formula; symmetry; case; theory; remark; result; observed
Rb2YbF4; Cmce; -; DFT-r2SCAN; -; mean atomic volume 20.7 Å³/atom; -
KWF4; Immm; -; DFT-r2SCAN; -; heat of formation -2.65 eV/atom; -
AgSbTe₂; Fd3̄m; -; DFT-r2SCAN; -; "density 7.08 g cm⁻³; decomposition energy (negative if stable) 18 meV/atom; cohesive energy 2.58 eV/atom; density of states at the Fermi level 0.18 per eV per atom"; AgSbTe2 (Fm-3m): density 7.12 g/cm³ (composition possibly Ag19Sb29Te52)
MnTi₆TeO₁₆; Cmmm; -; r²SCAN+U; -; "highest magnetic moment on any atom 4.02 Bohr magnetons; magnetization 0.00 T; ferromagnetic stabilization energy relative to the lowest competing magnetic order -9.5 meV per magnetic atom"; -
Pa₂NiSbP; P6₃/mmc; -; DFT-r2SCAN; -; "decomposition energy (negative if stable) 56 meV/atom; density of states at the Fermi level 0.15 per eV per atom"; -
SrCaCl₂F₂; P4mm; -; DFT-HSE06; -; theoretical min. direct gap 7.21 eV; -
NaMnCrO4; P4122; -; r²SCAN+U; -; magnetization M 0.86 μB/atom; -
FeNbI₆; P3̄1m; -; r²SCAN+U+rVV10; the magnetic order is undecided; ferromagnetic stabilization energy relative to the lowest competing magnetic order 0.0 meV per magnetic atom; -
Ru3AlSn2; P-3m1; -; DFT-r2SCAN; -; magnetization M 0.00 μB/atom; -
CrSbO₄; I4₁md; start: HSE06; G₀W₀@HSE06; -; "G0W0 quasiparticle band gap with an HSE06 starting point 3.30 eV; minimum spin-conserving direct band gap (HSE06+G0W0) 3.93 eV; exchange splitting of the conduction band minimum from G0W0 on top of HSE06 0.00 eV; valence band edge spin splitting (HSE06+G0W0) 0.00 eV"; -
BeNiMnO₄; Pnma; -; r²SCAN+U; -; magnetization M 0.14 μB/atom; -
ScHSe₂; Cmc2₁; -; r²SCAN+D4; -; mean atomic volume 22.9 Å³/atom; -